Compound & Symmetry & System & Functional & Remark & Energy of substitution [eV] \\
\hline
Ba2Mg4Sn3Sb & P-4m2 & Bi substituting for Sb, 1 in 4 & PET-MAD-S 1.6 (machine-learned potential) & - & 0.27 \\
hexagonal WC & P-6m2 & In substituting for W, 1 in 18 & HSE & - & 6.33 \\
SnCa2O4 & Pbam & substitutional Pb impurity at the Sn site (Pb_Sn), substituted fraction x = 1/4 & r2SCAN+rVV10 & - & 2.65 \\
AuCo2Te4 & I41/amd & substitutional Se impurity at the Te site (Se_Te), substituted fraction x = 1/16 & HSE & - & -0.03 \\
Ga4ZnPt3Y2 & C222 & substitutional Au impurity at the Pt site (Au_Pt) (4-fold site), substituted fraction x = 1/9 & GGA-PBEsol & - & 0.65 \\
Ag2CdSnSe4 & I-42m & Te substituting for Se, 1 in 20 & r2SCAN+D3(BJ)-ATM & doubtful: it includes the strain energy of another functional's geometry & 0.38 \\
Cu3Au-type SnNi3 & - & substitutional Na impurity at the Ni site (Na_Ni), substituted fraction x = 1/24 & GGA-PBEsol & - & 1.94 \\
Al2CaS4 & I422 & substitutional Ba impurity at the Ca site (Ba_Ca), substituted fraction x = 1/4 & BLYP & - & -0.75 \\